- palladium aluminum antimonide Pd<sub>8</sub>Al<sub>2</sub>Sb (C2/m, monoclinic), (100)-oriented surface, 19.8-Å-thick slab: DFT (PBEsol) vacuum work function 4.61 eV
- intermetallic Pd<sub>8</sub>Au<sub>3</sub> (C2/m, monoclinic), (100)-oriented surface, 8.5-Å-thick slab: HSE06 hybrid DFT theoretical band-gap energy 0.00 eV
- Cd3O2Cl2 (P21/c): r²SCAN+D4 theoretical band-gap energy 1.72 eV
- H<sub>2</sub>FePO<sub>5</sub> (C2/c, monoclinic), N<sub>O</sub> center (next to 2 H), 10% N doping: evGW@r²SCAN (remark: not the ground state) theoretical energy separation between the highest filled and lowest empty states 2.048 eV